Calculated properties

Crystal, Method, Remark, Result
the reaction Ru(EtCp)* → Ru* + (EtCp)* on Ru(0001), RPBE//rev-vdW-DF2, DFT didn't follow the whole path, activation barrier from the adsorbed reactant 1.64 eV
the reaction Al(CH3)F2* → Al(CH3)F* + F* on Mo(321), rev-vdW-DF2, this method missed its lab check, activation barrier from the adsorbed reactant 0.28 eV; energy of the transition state relative to the gas-phase reactant -2.11 eV